Simulation summary

According to r2SCAN+rVV10, adsorbed ethanol on the bare (100) surface of copper (molecularly adsorbed at 0.99 per nm²) has a shortest bond length between an O atom of the adsorbate and an Cu atom of the surface of 2.16 Å and a maximum change in C–O bond length upon adsorption of 0.024 Å.